compound, case, theory, remark, gas-phase electronic part of the Gibbs energy barrier at 25 °C [kJ/mol], continuum solvation part of the Gibbs energy barrier at 25 °C [kJ/mol], zero-point part of the Gibbs energy barrier at 25 °C [kJ/mol], thermal enthalpy part of the Gibbs energy barrier at 25 °C [kJ/mol], entropic (-TΔS) part of the Gibbs energy barrier at 25 °C [kJ/mol]
Si-N bond-breaking reaction in wet etching of silicon nitride by aqueous F⁻ (cluster model Si(NH₂)₃-NH₂), "associative attack at 1 molar etchant, with 6 more water molecules included explicitly", ωB97M-V/SMD//B3LYP-D4, this method missed its lab check; ωB97M-V's Si-N barriers are far below those from measured etch rates, 3.5, -25.2, 12.6, -2.6, 56.0
Si–O bond scission of Si(CH₃)₂–O by aqueous H₃PO₄ in cyclic Si(CH₃)₂O(SiH₂O)₂ (cluster model for a low-dielectric-constant organosilicate), "3 extra explicit H2O, [etchant] = 1 M, direct route, no adduct", ωB97M-V/SMD//B3LYP-D4, this method missed its lab check, -12.7, 50.4, 1.0, -2.1, 62.0
aqueous oxidation of the Si-As bond of SiH2(OH)-AsH2 (a cluster model of arsenic-doped silicon) by H2O2 with HCl, "microsolvated by 3 additional waters, 1 M etchant with its components preassociated, oxidation via a stepwise route", ωB97M-V/SMD//B3LYP-D4, this method missed its lab check, 38.6, -0.9, 1.6, 0.6, 49.2
the aqueous cleavage of the Mo-O bond of MoO2(OH)-OMoO2OH (a cluster model of MoO3) by HF2⁻, "1 further explicit water, etchant at 1 mol/L, a path on which the metal first binds the new group", ωB97M-V/SMD//B3LYP-D4, "this method missed its lab check; the metal has fewer neighbors than in many solids, so may react far more easily than its film; the metal may hold too few waters; with so few waters the barrier may be far off; ωB97M-V's barriers on metals are below measured ones; forms with a further bridge, which can be much lower, were left out", 66.4, -24.0, -11.7, -2.8, 4.7
Si–Ge bond cleavage in SiH₂(GeH₃)-GeH₃ (a cluster model of SiGe) by HF in aqueous solution, "associative attack at 1 molar etchant, with 2 more water molecules included explicitly", ωB97M-V/SMD//B3LYP-D4, this method missed its lab check; ωB97M-V's barriers for Ge and SiGe are far above those from measured etch rates, 107.1, -55.5, 4.2, -0.5, 50.1
the aqueous cleavage of the Ge-H bond of GeH2(SiH3)-H (a cluster model of SiGe) by F⁻ with NH4⁺, "3 further explicit waters, etchant at 1 mol/L, its parts already together, direct path with no adduct", ωB97M-V/SMD//B3LYP-D4, this method missed its lab check; ωB97M-V's barriers for Ge and SiGe are far above those from measured etch rates, 88.0, 18.5, -5.4, 3.4, 39.7
the aqueous cleavage of the Si-Sn bond of SiH2(OH)-SnH3 (a cluster model of SiGeSn) by F⁻, "3 further explicit waters, etchant at 1 mol/L, associative path", ωB97M-V/SMD//B3LYP-D4, "this method missed its lab check; rough, as its top isn't a saddle", -96.6, 67.1, 10.5, -2.1, 56.0
the aqueous cleavage of the Si-F bond of Si(OH)3-F by OH⁻, "1 further explicit water, etchant at 1 mol/L, associative path", ωB97M-V/SMD//B3LYP-D4, this method missed its lab check; with so few waters the barrier may be far off, 13.3, 31.6, -3.6, -3.2, 7.6
the aqueous cleavage of the Si-H bond of SiH2(NH2)-H (a cluster model of hydrogen-rich nitride or polysilazane) by OH⁻, "3 further explicit waters, etchant at 1 mol/L, associative path", ωB97M-V/SMD//B3LYP-D4, this method missed its lab check, -54.0, 39.0, 10.8, -3.3, 52.4
the aqueous cleavage of the Si-N bond of SiF3-NHSiF3 (a cluster model of silicon nitride) by acid hydrolysis with H3O⁺, "3 further explicit waters, etchant at 1 mol/L, associative path", ωB97M-V/SMD//B3LYP-D4, "this method missed its lab check; probably too high, as the hydronium must stay beside the bond; ωB97M-V's Si-N barriers are far below those from measured etch rates", 68.8, -87.0, 7.1, -7.0, 67.7
the aqueous cleavage of the Si-H bond of SiH(SiH3)(OH)-H (a cluster model of silicon) by F⁻, "3 further explicit waters, etchant at 1 mol/L, associative path", ωB97M-V/SMD//B3LYP-D4, this method missed its lab check, -54.0, 78.5, 1.2, -5.7, 64.9
the aqueous cleavage of the Si-O bond of SiF3-OSiF3 (a cluster model of SiO2) by HF with H3O⁺, "3 further explicit waters, etchant at 1 mol/L, its parts already together, associative path", ωB97M-V/SMD//B3LYP-D4, this method missed its lab check, 141.5, -193.6, 17.0, -4.1, 69.1
Si(CH₂Cl)(CH₃)₂-OSiH₃ (cluster model of a silylated oxide or low-k film) undergoing Si-O bond cleavage in water by HF with H₃O⁺, "with 3 extra waters treated explicitly, 1 mol L⁻¹ preassembled etchant, direct pathway involving no adduct", ωB97M-V/SMD//B3LYP-D4, this method missed its lab check, -7.0, 27.4, 6.0, 0.2, 55.0
In–As bond cleavage in InCl₂(H₂O)-AsH₂ (a cluster model of InAs) by H₃PO₄ in aqueous solution, "3 additional explicit water molecules, 1 M etchant, pathway in which the metal first binds the incoming group", ωB97M-V/SMD//B3LYP-D4, "this method missed its lab check; the metal has fewer neighbors than in many solids, so may react far more easily than its film; the metal may hold too few waters; ωB97M-V's barriers on metals are below measured ones", 118.7, -46.0, -7.3, -1.2, 3.9
aqueous Si–N cleavage of the Si(NHSiH₃)₂(NH₂)-NHSiH₃ cluster model of SiN_x with water as the reactant and NH₃ as the promoter, "associative attack at 1 molar etchant, with 3 more water molecules included explicitly", ωB97M-V/SMD//B3LYP-D4, this method missed its lab check; ωB97M-V's Si-N barriers are far below those from measured etch rates, 22.4, -25.8, 9.9, -6.2, 69.7
aqueous oxidation of the Si-H bond of SiH(GeH₃)₂-H (a SiGe cluster model) by H₂O₂ with F⁻, "microsolvated by 3 additional waters, 1 M etchant with its components preassociated, oxidation via a stepwise route", ωB97M-V/SMD//B3LYP-D4, this method missed its lab check, 17.1, 74.4, -9.1, 1.5, 48.0
"aqueous cleavage of the Si-O bond of Si(OH)-O at a corner of the cube Si8O12, whose other corners bear H (a cluster model of SiO2) by F⁻", "associative attack at 1 molar etchant, with 3 more water molecules included explicitly", ωB97M-V/SMD//B3LYP-D4, this method missed its lab check, -115.3, 99.9, 13.3, -4.3, 68.4
Si-O bond cleavage of cluster Si(OSiH₃)₂(OH)-OH (modelling SiO₂) by aqueous OH⁻, "associative attack at 1 molar etchant, with 3 more water molecules included explicitly", ωB97M-V/SMD//B3LYP-D4, this method missed its lab check, 46.3, 6.0, -1.1, -2.9, 7.7
Si–Si scission by aqueous HF/H₃O⁺ in SiH₂(OH)-SiH₃ (Si cluster model), "3 extra explicit H2O, [preassociated etchant] = 1 M, associative mechanism", ωB97M-V/SMD//B3LYP-D4, this method missed its lab check, 134.0, -86.8, 8.6, 0.1, 49.6
Si–O bond cleavage in Si(OSiH₃)(OH)₂-OSiH₃ (a cluster model of SiO₂) by HF₂⁻ in aqueous solution, "1 additional explicit water molecule(s), etchant 1 mol/L, associative pathway", ωB97M-V/SMD//B3LYP-D4, this method missed its lab check; with so few waters the barrier may be far off, -120.2, 92.4, 12.2, -1.2, 55.0
the aqueous cleavage of the Al-N bond of Al(NH2)2(NH3)-NHAl(NH2)2(NH3) (a cluster model of AlN) by H2O2 (keeping its O-O bond), "3 further explicit waters, etchant at 1 mol/L, a path on which the metal first binds the new group", ωB97M-V/SMD//B3LYP-D4, "this method missed its lab check; the metal has fewer neighbors than in many solids, so may react far more easily than its film; the metal may hold too few waters; ωB97M-V's barriers on metals are below measured ones; forms with a further bridge, which can be much lower, were left out", 47.9, 24.0, -14.5, 2.3, -6.6
the aqueous cleavage of the Si-C bond of Si(OH)2-CH2 in the ring Si(OH)2CH2(SiH2CH2) (a cluster model of SiC or SiCO) by HF2⁻, "3 further explicit waters, etchant at 1 mol/L, associative path", ωB97M-V/SMD//B3LYP-D4, this method missed its lab check, -78.5, 84.0, 13.7, -2.3, 59.0
"aqueous cleavage of the Zn-O bond of Zn(OH)(H2O)2-OIn(OH)2(H2O) (a cluster model of an oxide of In, Ga, Zn or Sn, such as IGZO or ITO) by water", "3 extra explicit H2O, pure water, hydrolysis reaction", ωB97M-V/SMD//B3LYP-D4, "this method missed its lab check; the metal has fewer neighbors than in many solids, so may react far more easily than its film; the metal may hold too few waters; ωB97M-V's barriers on metals are below measured ones; forms with a further bridge, which can be much lower, were left out", 46.5, -17.2, 2.4, -2.9, 8.9
B–O bond scission via acidic hydrolysis with H₃O⁺(aq) in the B(OH)₂–OSi(OH)₃ cluster model of borosilicate glass, "associative attack at 1 molar etchant, with 6 more water molecules included explicitly", ωB97M-V/SMD//B3LYP-D4, "this method missed its lab check; probably too high, as the hydronium must stay beside the bond", -64.7, 45.6, 10.9, -4.6, 65.8
aqueous oxidation of the Ge-Ge bond of Ge(OGeH3)3-GeH3 (a cluster model of germanium under its native oxide) by HO2⁻, "stepwise oxidation mechanism, 3 additional explicit waters, etchant concentration 1 mol/L", ωB97M-V/SMD//B3LYP-D4, "this method missed its lab check; probably too high, as this functional overestimates saddles with a long O-O bond; ωB97M-V's barriers for Ge and SiGe are far above those from measured etch rates", -79.8, 84.6, 9.9, -2.6, 64.3
Ge–O bond cleavage in GeH(SiH₃)₂-OH (a cluster model of SiGe) by HF in aqueous solution, "associative attack at 1 molar etchant, with 3 more water molecules included explicitly", ωB97M-V/SMD//B3LYP-D4, this method missed its lab check, 32.2, -23.4, 0.3, -1.7, 54.4
H₃O⁺-assisted cleavage of the Si–Ge bond by HF in water for the Si(GeH₃)₂(OH)-GeH₃ cluster model of SiGe, "3 extra explicit H2O, [preassociated etchant] = 1 M, associative mechanism", ωB97M-V/SMD//B3LYP-D4, this method missed its lab check; ωB97M-V's barriers for Ge and SiGe are far above those from measured etch rates, 108.4, -80.1, 14.4, -2.0, 61.8
"H₂O₂-mediated Al-N cleavage of cluster AlF₂(H₂O)-NHAl(OH)₂(H₂O) (modelling AlN) in aqueous solution, O-O bond kept", "3 additional explicit water molecules, 1 M etchant, pathway in which the metal first binds the incoming group", ωB97M-V/SMD//B3LYP-D4, "this method missed its lab check; the metal has fewer neighbors than in many solids, so may react far more easily than its film; the metal may hold too few waters; ωB97M-V's barriers on metals are below measured ones; forms with a further bridge, which can be much lower, were left out", 99.0, -15.2, -14.9, 3.0, -7.9
"aqueous H₂O₂ oxidation, with NH₃ participating, of the Si–Ge bond in a cluster mimicking SiGe (Si(OH)₃-GeH₃)", "microsolvated by 3 additional waters, 1 M etchant with its components preassociated, oxidation via a stepwise route", ωB97M-V/SMD//B3LYP-D4, this method missed its lab check; ωB97M-V's barriers for Ge and SiGe are far above those from measured etch rates, -3.2, -17.7, 15.2, -4.2, 65.5